Within r²SCAN, TaVN (Cm) is found to have a density of 11.39 g/cm³, a mean distance to the nearest neighbour of 2.032 Å, a lattice constant a of 5.109 Å, a lattice constant b of 8.844 Å, a lattice constant c of 4.762 Å and a β of the conventional cell of 90.50 °. Within r²SCAN, RuPb8 (P-62m) is found to have a density of 11.35 g/cm³, a mean distance to the nearest neighbour of 3.106 Å, a lattice constant a of 9.124 Å, a lattice constant c of 3.569 Å and a mean distance from Pb to its nearest neighbour of 3.139 Å. Li2CdSiTeSe3 (Cm) was studied in HSE, where its density equals 4.237 g/cm³, its mean distance to the nearest neighbour equals 2.421 Å, its lattice constant a equals 8.378 Å, its lattice constant b equals 8.220 Å, its lattice constant c equals 7.169 Å and its β of the conventional cell equals 124.5 °. Nb2Si (I4/mcm) was studied in r²SCAN, where its density equals 7.278 g/cm³, its mean distance to the nearest neighbour equals 2.613 Å, its lattice constant a equals 6.181 Å, its lattice constant c equals 5.110 Å and its mean distance from Nb to its 15 nearest neighbours equals 3.032 Å. Zn3CdAs4O14 (P1) was studied in r²SCAN, where its density equals 5.076 g/cm³, its mean distance to the nearest neighbour equals 1.755 Å, its lattice constant a equals 4.800 Å, its lattice constant b equals 5.536 Å, its lattice constant c equals 10.86 Å and its mean distance from Zn to its 5 nearest neighbours equals 2.089 Å. Os4Sb4TeS3 (P1) was studied in HSE, where its density equals 10.56 g/cm³, its mean distance to the nearest neighbour equals 2.454 Å, its lattice constant a equals 6.250 Å, its lattice constant b equals 6.305 Å, its lattice constant c equals 6.339 Å and its mean distance from Te to its 4 nearest neighbours equals 2.570 Å. TiNb5Co3Ni3 (Imm2) was studied in r²SCAN, where its density equals 8.634 g/cm³, its mean distance to the nearest neighbour equals 2.508 Å, its lattice constant a equals 4.212 Å, its lattice constant b equals 12.03 Å, its lattice constant c equals 6.570 Å and its mean distance from Co to its 13 nearest neighbours equals 2.743 Å. Within GGA-PBEsol, MgLa2FeSeS5 (P1) is found to have a density of 4.918 g/cm³, a mean distance to the nearest neighbour of 2.415 Å, a lattice constant a of 6.090 Å, a lattice constant b of 6.345 Å, a lattice constant c of 6.522 Å and a mean distance from S to its 2 nearest neighbours of 2.393 Å. In2Al5GaB2P10 (Cm) was studied in GGA-PBEsol, where its density equals 3.245 g/cm³, its mean distance to the nearest neighbour equals 2.267 Å, its lattice constant a equals 31.52 Å, its lattice constant b equals 3.800 Å, its lattice constant c equals 6.559 Å and its β of the conventional cell equals 94.07 °. Within HSE, CaMg3C6 (Pm) is found to have a density of 2.252 g/cm³, a mean distance to the nearest neighbour of 1.687 Å, a lattice constant a of 5.402 Å, a lattice constant b of 3.848 Å, a lattice constant c of 6.567 Å and a β of the conventional cell of 91.94 °. ordered Ta0.25Nb0.75S2 (R-3m) was studied in r2SCAN+D3(BJ), where its density equals 5.001 g/cm³, its mean distance to the nearest neighbour equals 2.465 Å, its lattice constant a equals 6.740 Å, its lattice constant c equals 18.14 Å, its mean distance from Ta to its 6 nearest neighbours equals 2.459 Å and its mean distance from Nb to its 6 nearest neighbours equals 2.474 Å. Within GGA-PBEsol, MgZn3S2Se2 (Pm) is found to have a density of 4.254 g/cm³, a mean distance to the nearest neighbour of 2.375 Å, a lattice constant a of 6.415 Å, a lattice constant b of 3.919 Å, a lattice constant c of 6.872 Å and a β of the conventional cell of 90.20 °. Within r²SCAN, Ti3Nb3C2As2 (Cm) is found to have a density of 6.968 g/cm³, a mean distance to the nearest neighbour of 2.255 Å, a lattice constant a of 10.37 Å, a lattice constant b of 3.330 Å, a lattice constant c of 8.227 Å and a β of the conventional cell of 90.03 °. Within GGA-PBEsol, TaNbCo4Ga2 (P4/mmm) is found to have a density of 10.62 g/cm³, a mean distance to the nearest neighbour of 2.543 Å, a mean distance from Ta to its 8 nearest neighbours of 2.542 Å and a mean distance from Nb to its 8 nearest neighbours of 2.548 Å. Within r²SCAN, BaSr2FeSn2O9 (P-3m1) is found to have a density of 6.398 g/cm³, a mean distance to the nearest neighbour of 2.137 Å, a lattice constant a of 5.676 Å, a lattice constant c of 6.975 Å, a mean distance from Sr to its 12 nearest neighbours of 2.830 Å and a mean distance from Ba to its 12 nearest neighbours of 2.866 Å. Within r²SCAN, NbMo3W2CN5 (Pm) is found to have a density of 11.18 g/cm³, a mean distance to the nearest neighbour of 2.166 Å, a lattice constant a of 5.004 Å, a lattice constant b of 2.889 Å, a lattice constant c of 8.534 Å and a β of the conventional cell of 90.12 °. Within r²SCAN, Ba4Rh2AgAuN2 (I4/mmm) is found to have a density of 7.187 g/cm³, a mean distance to the nearest neighbour of 2.599 Å, a lattice constant a of 8.141 Å, a lattice constant c of 7.586 Å, a mean distance from Ag to its 8 nearest neighbours of 3.447 Å and a mean distance from Au to its 8 nearest neighbours of 3.447 Å. Within GGA-PBEsol, YAgIn (P-62m) is found to have a density of 7.684 g/cm³, a mean distance to the nearest neighbour of 2.909 Å, a lattice constant a of 7.646 Å, a lattice constant c of 3.990 Å and a mean distance from Y to its 11 nearest neighbours of 3.213 Å. Cd3HgMg2O6 (P1) was studied in r²SCAN, where its density equals 6.343 g/cm³, its mean distance to the nearest neighbour equals 2.046 Å, its lattice constant a equals 5.507 Å, its lattice constant b equals 6.116 Å, its lattice constant c equals 6.119 Å and its mean distance from Hg to its 4 nearest neighbours equals 2.286 Å. Within HSE, In2Al8N8SbAs (P-4) is found to have a density of 4.616 g/cm³, a mean distance to the nearest neighbour of 1.993 Å, a lattice constant a of 7.441 Å, a lattice constant c of 4.900 Å, a mean distance from As to its 4 nearest neighbours of 2.369 Å and a mean distance from Sb to its 4 nearest neighbours of 2.479 Å. MgYCoCu3 (R3m) was studied in r²SCAN, where its density equals 6.760 g/cm³, its mean distance to the nearest neighbour equals 2.627 Å, its lattice constant a equals 4.985 Å, its lattice constant c equals 12.43 Å, its mean distance from Cu to its 6 nearest neighbours equals 2.502 Å and its mean distance from Co to its 6 nearest neighbours equals 2.522 Å. Within HSE, In3GaAl6As6Sb4 (C2) is found to have a density of 4.654 g/cm³, a mean distance to the nearest neighbour of 2.560 Å, a lattice constant a of 5.999 Å, a lattice constant b of 29.99 Å, a lattice constant c of 5.999 Å and a β of the conventional cell of 90.00 °. Within r2SCAN+D3(BJ), As7P (P1) is found to have a density of 5.031 g/cm³, a mean distance to the nearest neighbour of 2.408 Å, a lattice constant a of 5.806 Å, a lattice constant b of 5.851 Å, a lattice constant c of 5.852 Å and a mean distance from P to its 3 nearest neighbours of 2.359 Å. Within r²SCAN, Ir2PbGe (Pmc21) is found to have a density of 14.73 g/cm³, a mean distance to the nearest neighbour of 2.488 Å, a lattice constant a of 3.807 Å, a lattice constant b of 6.926 Å, a lattice constant c of 5.679 Å and a mean distance from Ge to its 6 nearest neighbours of 2.673 Å.